Calculated properties

PBEsol predicts that ordered Si0.25Ge1.75Mo (space group Pm, monoclinic) (-0.5% biaxial strain in the (001) plane) has an average DOS within approximately ±0.4 eV of the Fermi level of 0.139 states/eV per atom, an E_strained − E_unstrained of 1.050 meV atom⁻¹ and a half-trace of the in-plane stress tensor (compression negative) of -1.921 GPa.
PBE gives Ga5BAs6 (space group Pmm2, orthorhombic) a computed VBM–CBM gap of 0.62 eV.
PBE gives tungstic oxide (space group P1, triclinic) a longest W–X distance (X = first-shell neighbor) of 2.066 Å.
PBEsol gives FeNi3S8 (space group R-3, rhombohedral) an average DOS within approximately ±0.4 eV of the Fermi level of 0.687 states/eV per atom.
PBEsol predicts that LiBaAs (space group P-6m2) (+2.4% biaxial strain in the (0001) plane, other dimensions held) has a softest optical mode frequency at q = 0 (negative if unstable) of 70.01 cm-1.
PBE predicts that CsLaFeTaO6 (space group F-43m, cubic) has a magnetization M of 0.50 μB/atom.
PBE+D4 gives KAgI2 (space group P-3m1) (remark: without LO-TO splitting) a top zone-centre optical mode of 137 cm-1.
LDA predicts that NbSSe (space group P3m1, trigonal) has a formation enthalpy of -1.16 eV atom⁻¹.
LDA predicts that Na3AsS4 (space group P-421c) (at 3 GPa) has a V/N of 18.6 Å³/atom.
PET-OMat-S (machine-learned potential) predicts that antimony tritelluride (space group Immm, orthorhombic) (at 2 GPa) (remark: doubtful: it includes the strain energy of another functional's geometry) has a relative enthalpy ΔH vs. the R-3m polymorph of 110.9 meV atom⁻¹.
PET-MAD-S 1.6 (machine-learned potential) predicts that BeGeCTe (space group I212121) has a softest optical mode frequency at q = 0 (negative if unstable) of 108.2 cm-1.
PBEsol gives NaAsF4 (space group Cmmm, orthorhombic) a formation enthalpy of -2.22 eV atom⁻¹.